Calculated properties

Q: What does rev-vdW-DF2 give for the solid-to-gas transition 2 ZnCl2 → Zn2Cl4 (framework structure, space group P21/c, 12 formula units per primitive cell) (remark: this method missed its lab check on differences between like compounds; probably too high, as the crystal has no thermal expansion or disorder)?
A: The entropy of sublimation at 298 K and 1 bar is 215 J/(mol K).

Q: What does transition-state theory on HSE06-D3(BJ)//r2SCAN+rVV10 give for the ligand transfer F* + HCl → Cl* + HF, which hands Cl to a top Hf atom (originally bonded to 5 F and 1 O) on am-HfO2 with 6.7 F per nm² of surface (1.19 nm² cell) (remark: r2SCAN+rVV10 missed its lab check on barriers; a lower path may exist; a more strongly bound state lies off this path; one patch of a glass that a learned potential made; the barrier may be largely the molecule's release from another site; the products lie above the transition state; the surface is metastable, as it has a lower form)?
A: The common logarithm of the elementary-step rate constant in s⁻¹ at 150 °C, referenced to the adsorbed state is 4.7, the common logarithm of the elementary-step rate constant in s⁻¹ at 250 °C, referenced to the adsorbed state is 6.3 and the common logarithm of the elementary-step rate constant in s⁻¹ at 350 °C, referenced to the adsorbed state is 7.4.

Task: estimate the rev-vdW-DF2 result for the decomposition of surface-bound MoO(C6H6) to surface-bound Mo(C6H6) and oxygen adatom on Mo(110) (remark: the saddle has no imaginary mode on a rigid slab; the barrier may be too low, as DFT didn't follow the whole path).
Answer: Mo-O separation at the saddle point for the dissociating bond 2.70 Å, net adsorbate charge at the transition state from Bader analysis -2.07 e and change in forward activation energy on including zero-point energy -0.02 eV

Task: estimate the r2SCAN meta-GGA result for an O atom (bonded to 3 Ga; 3.64 Å from the defect) at an O vacancy (charge +2; the missing O was bonded to 3 Ga; nearest metals Ga at 2.6 Å, Ga at 2.8 Å, Ga at 2.8 Å, Ga at 3.0 Å and Ga at 3.2 Å) in Ga2O3 in the amorphous state (remark: such values missed their lab check; a learned potential made the glass).
Answer: NQCC C_Q for ¹⁷O 4.68 MHz and electric-field-gradient (EFG) asymmetry η 0.69

Task: estimate the r2SCAN meta-GGA result for an H atom (neighbours In at 1.78 Å (which has 4 O), In at 2.14 Å (5 O); nearest O at 2.61 and 2.83 Å) at an O vacancy holding two H (charge 0; as two H on metals; the missing O was bonded to 2 In and 2 Zn; nearest metals In at 1.9 Å, In at 2.2 Å, Zn at 2.3 Å, Zn at 2.3 Å and Ga at 3.4 Å) in a-InGaZnO4 at a low density of 5.24 g/cm³ (remark: such values missed their lab check, which had only other elements; a learned potential made the glass).
Answer: ²H quadrupole coupling constant C_Q 0.052 MHz and electric-field-gradient (EFG) asymmetry η 0.33

Q: What does r2SCAN+rVV10 give for tetragonal (P42/nmc) ZrO2 with Si on 6.25% of the cation sites (clamped to the polar phase's (001) plane at 0% biaxial strain, in its own lowest orientation, one quasi-random Zr30Si2O64 cell) (remark: the tetragonal cell is distorted, and is tetragonal only on average)?
A: The mean Born effective charge on Si atoms is 3.93 e, the mean Born effective charge on Zr atoms is 5.35 e and the mean Born effective charge on O atoms is -2.63 e.

Task: estimate the ωB97M-V//ωB97X-D3(BJ) result for CH2ClCH2Cl → CH2ClCH2 + Cl (gas phase) (parent molecule: 1,2-dichloroethane) (remark: not checked against measurements).
Answer: dissociation energy at 0 K 3.57 eV

Q: What does ωB97M-V//r2SCAN+rVV10 give for ZnMe2 adsorbed on α-cristobalite SiO2(101) with 2.4 OSiMe3 and 2.4 OH per nm² (coverage 0.61 per nm², intact) (remark: not checked against measurements; distant slab atoms move, so it may depend on the cell's size; one of several forms of this termination)?
A: The E_slab+ads − E_slab − E_ads,free is -0.68 eV.

Q: What does a collision-limit estimate on CCSD(T)//PBE0-D3(BJ) give for the gas-phase reaction Hf(NiPr2)(OMe)3 → Hf(OMe)3 + NiPr2 (remark: not checked against measurements)?
A: The log10 of the upper limit to the high-pressure-limit rate constant (s⁻¹) at 200 °C is -20.3, the log10 of the upper limit to the high-pressure-limit rate constant (s⁻¹) at 300 °C is -12.9 and the log10 of the upper limit to the high-pressure-limit rate constant (s⁻¹) at 400 °C is -7.7.

Task: estimate the PBEsol on r2SCAN geometries result for vacancy-mediated copper diffusion in CoSi2 [No. 225] (on Co's site, paired with a vacancy of Co) (remark: the same calculation in r2SCAN missed its lab check; an upper bound).
Answer: extrinsic diffusion activation energy (fixed vacancy concentration) 2.69 eV

Q: What does scalar-relativistic r2SCAN give for the isolated neutral Sr–Ba diatomic system (lowest electronic state found, spin-unrestricted)?
A: The net number of unpaired electrons at 0.35 Å is 2, the net number of unpaired electrons at 0.4 Å is 2, the net number of unpaired electrons at 0.45 Å is 2, the net number of unpaired electrons at 0.5 Å is 2, the net number of unpaired electrons at 0.7 Å is 2 and the net number of unpaired electrons at 0.8 Å is 0.00.

Q: What does a collision-limit estimate on ωB97M(2)//PBE0-D3(BJ) give for the gas-phase reaction Fe(CO)4(PMe3) → Fe(CO)4 + PMe3 (remark: not checked against measurements; far from the other functionals; a ground state's spin is unsure)?
A: The log10 of the upper limit to the high-pressure-limit rate constant (s⁻¹) at 200 °C is -15.0, the log10 of the upper limit to the high-pressure-limit rate constant (s⁻¹) at 300 °C is -8.8 and the log10 of the upper limit to the high-pressure-limit rate constant (s⁻¹) at 400 °C is -4.4.

Q: What does transition-state theory on rev-vdW-DF2//r2SCAN+rVV10 give for the reaction Ru(tmm)(CO)3 → Ru(tmm)(CO)2* + CO (Ru(tmm)(CO)3 = tricarbonyl(trimethylenemethane)ruthenium) at a full inhibitor layer of (dimethylamino)trimethylsilane (bound by SiMe3(NMe2) + H* → SiC3H9* + C2H7N; 2.5 per nm²), less one molecule per cell, on disordered RuO2 on Ru(0001) with an OH density of 3.8 nm⁻² (ruthenium native-oxide model) (1.57 nm² cell, gas at 10 Pa) (remark: not checked against measurements; from a constrained structure, not a true saddle; its electronic state is in doubt; one patch of a glass that a learned potential made; the true top may be higher; with estimated vibrations)?
A: The activation energy for reaction out of the adsorbed state from the Arrhenius equation at 250 °C is 1.11 eV, the log10 of the rate constant from the adsorbed state in s⁻¹ at 250 °C is 2.4 and the base-10 logarithm of the reactive sticking coefficient, 250 °C is -14.2.

Q: What does HSE06 ΔSCF on r2SCAN geometries give for zinc replacing aluminum complexed with fluorine replacing oxygen in α-Al2O3 [No. 167] (charge 0, atom: Zn with 5 O at 1.89 to 2.22 Å and 1 F at 2.36 Å, part of the defect) (remark: such values missed their lab check, which had only other elements)?
A: The ΔE_B(Zn 2p) relative to Zn_Al (q = -1) is 0.75 eV.

Task: estimate the LAK on r2SCAN geometries result for a Ga atom (bonded to 4 O at 1.80 to 1.88 Å) (the higher in coupling of 2 such) in amorphous InGaZnO_x (In/Ga/Zn molar ratio 2/2/1) (defect-free, quenched sample 6) (remark: such values missed their lab check; a learned potential made the glass).
Answer: C_Q(⁷¹Ga) 19.2 MHz

Q: What does ωB97M-V/SMD//B3LYP-D4 give for the aqueous cleavage of the Si-N bond of Si(OSiH3)3-NHSiH3 (a cluster model of silicon oxynitride) by HF2⁻ (3 further explicit waters, etchant at 1 mol/L, associative path) (remark: this method missed its lab check)?
A: The electronic energy change from the isolated reactants to the product complex is -104.8 kJ/mol.

Q: What does r2SCAN meta-GGA give for P on Sb's site in zinc-blende GaSb [F-43m] (neutral)?
A: The distance of the phosphorus atom from its nominal lattice position is 0.00 Å.

Q: What does scalar-relativistic r2SCAN give for an isolated pair of neutral Ar and W atoms (lowest electronic state found, spin-unrestricted)?
A: The net number of unpaired electrons at 0.7 Å is 2, the net number of unpaired electrons at 0.8 Å is 2, the net number of unpaired electrons at 0.9 Å is 2, the net number of unpaired electrons at 1 Å is 2, the net number of unpaired electrons at 1.1 Å is 0.00 and the net number of unpaired electrons at 1.2 Å is 2.

Q: What does HSE06 on r2SCAN+rVV10 geometries give for substitutional La on the Zr site with a paired O vacancy at the 180° domain boundary on the (100) plane in polar Pca2₁ ZrO2 (with the tetragonal pattern reversed and the polar layers in register, charge +1, defect at (0, 0, 0) and (0.25, -0.25, 0.25) of the non-polar parent's cell, 3-fold O site, one defect per 51 Å² of wall) (remark: not checked against measurements; uncorrected for its images' field, which can attract the wall)?
A: The magnitude of the defect energy difference between the two domains is 0.001 eV.

Q: What does ωB97X-D3(BJ) give for gaseous CF3OCF3⁺ (doublet, cation of: bis(trifluoromethyl) ether)?
A: The Hirshfeld partial charge on each fluorine atom is 0.03 e, the Hirshfeld partial charge on each carbon atom is 0.36 e, the Hirshfeld partial charge on oxygen is 0.12 e, the lowest Hirshfeld spin population (N_α − N_β) on one F atom is 0.00, the maximum Hirshfeld net spin (α − β) at any one fluorine centre is 0.04 and the spin population (Hirshfeld) of each carbon atom is 0.01.

Task: estimate the r2SCAN meta-GGA result for the Σ39 (111) twist grain boundary in fcc Ir (remark: not checked against measurements).
Answer: separation work with plain, relaxed crystal surfaces as the final state 4.14 J/m2 and work of separation of the perfect crystal along the grain boundary planes 5.06 J/m2

Q: What does TASK on r2SCAN geometries give for InGaZnO4:Sb (R3m, 25% substitution on the Zn site, [Sb] = 3.1×10²¹ cm⁻³) (crystal with Ga and Zn in separate layers, periodic array of neutral dopants, at the undoped r2SCAN lattice, site symmetry m, no spin-orbit coupling) (remark: not checked against measurements; its carriers are neither clearly free nor bound; the valence band edge is ill-defined)?
A: The mean energy of the Sb p level in the conduction band (above the valence band edge) is 5.58 eV, the bottom of the Sb p level in the conduction band (above the valence band edge) is 4.72 eV, the top of the Sb p level in the conduction band (above the valence band edge) is 6.54 eV, the filling of the Sb p level in the conduction band is 0.0 % and the share on Sb of the Sb p level in the conduction band is 38 %.

Q: What does r2SCAN meta-GGA give for a Ga atom (bonded to 4 O; 3.13 Å from the defect) at an O vacancy holding one H (charge +1; as H on metal; the missing O was bonded to 2 In and 2 Zn; nearest metals Zn at 1.8 Å, In at 2.1 Å, In at 2.5 Å, Zn at 2.6 Å and In at 3.1 Å) in amorphous In-Ga-Zn oxide (In:Ga:Zn = 3:1:2) (remark: such values missed their lab check; a learned potential made the glass; the sign means little, as η is near 1)?
A: The C_Q(⁷¹Ga) is 15.1 MHz and the electric-field-gradient (EFG) asymmetry η is 0.92.

Task: estimate the PBEsol on HSE06 geometries result for lithium replacing gallium in wurtzite GaN [No. 186] (charge 0, spin 1, about Cs symmetry, nucleus: N with 3 Ga at 1.89 to 1.91 Å and 1 Li at 1.91 Å, 3.4 Å from the atom with the most spin, mean of 2 alike).
Answer: isotropic ¹⁴N hfcc 1.99 MHz, dipolar hyperfine coupling T of ¹⁴N (A∥ = A_iso + 2T) 2.00 MHz, quadrupolar coupling constant C_Q for nitrogen-14 -1.69 MHz and atomic spin population (Voronoi partitioning) 0.101 electrons

Task: estimate the r2SCAN-D4//ωB97X-D3(BJ) result for the gas-phase dissociative electron attachment e⁻ + SnH2Et → SnHEt⁻ + H (remark: not checked against measurements).
Answer: thermochemical threshold E_th(0 K) 0.99 eV

Q: What does r2SCAN-D4//ωB97X-D3(BJ) give for the gas-phase dissociative ionization e⁻ + RuClBr2 → RuClBr + Br⁺ + 2 e⁻ (remark: not checked against measurements)?
A: The thermochemical threshold E_th(0 K) is 14.18 eV.

Task: estimate the r2SCAN+rVV10 result for the reaction SiHCl3(g) → SiCl3* + H* (dissociative adsorption; SiCl3 goes to the Si rest atom and H to the Si adatom) at an adatom and the nearest rest atom (bare Si and bare Si) on clean Si(111)-2×2 with adatoms (1.54 nm² cell) (remark: not checked against measurements).
Answer: reactant adsorption energy (negative if bound) -0.43 eV and ΔE_rxn (separated reactants → product) -2.17 eV

Task: estimate the transition-state theory with Eckart tunneling on ωB97M-V//ωB97X-D3(BJ) result for the gas-phase reaction CH3C(O)OH + SiH(OSiH3)3 → H2 + Si(OSiH3)3(OC(O)(CH3)) (second reactant: a molecular model of a hydride; surface modeled: silica) (remark: not checked against measurements).
Answer: log10(k_∞/k_coll) at 100 °C -17.5, log10(k_∞/k_coll) at 200 °C -15.2, log10(k_∞/k_coll) at 300 °C -13.6 and log10(k_∞/k_coll) at 400 °C -12.5

Task: estimate the r2SCAN meta-GGA result for a Zn atom (neighbours O at 1.93, 1.95 and 2.00 Å; H at 1.76 Å; nearest metal Zn at 3.08 Å; 1.76 Å from the defect) at an O vacancy holding one H (charge +1; as H on metal; the missing O was bonded to 1 In and 3 Zn; nearest metals Zn at 1.9 Å, Zn at 1.9 Å, Zn at 1.9 Å, In at 2.4 Å and Zn at 3.4 Å) in amorphous InGaZnO_x (In/Ga/Zn molar ratio 1/1/4) (remark: such values missed their lab check; a learned potential made the glass).
Answer: C_Q (e²qQ/h) of ⁶⁷Zn 19.4 MHz and electric-field-gradient (EFG) asymmetry η 0.63

Task: estimate the RPBE//r2SCAN+rVV10 result for the reaction HCl(g) → HCl(surface, split or whole) on AlN(10-10), with one NH2 on each top Al and one H on each top N, after adsorbing 4.3 HCl per nm² (0.93 nm² cell) (remark: not checked against measurements).
Answer: mean ΔE_rxn from zero up to this coverage -0.82 eV and incremental reaction energy, averaged from 2.2 per nm² up to this coverage -0.56 eV

Q: What does RPBE on r2SCAN geometries give for a single interstitial P atom in a-Ta2N (relaxed from the largest voids, mean over sites) (remark: not checked against measurements; a learned potential made the glass; the glass settled further at some sites)?
A: The E_sol (ref. bulk P) is -1.71 eV.

Q: What does a collision-limit estimate on ωB97M-V//PBE0-D3(BJ) give for the gas-phase reaction Pt(PF3)3 → Pt(PF3)2 + PF3 (remark: not checked against measurements)?
A: The log10 of the upper limit to the high-pressure-limit rate constant (s⁻¹) at 200 °C is 3.9, the log10 of the upper limit to the high-pressure-limit rate constant (s⁻¹) at 300 °C is 6.5 and the log10 of the upper limit to the high-pressure-limit rate constant (s⁻¹) at 400 °C is 8.3.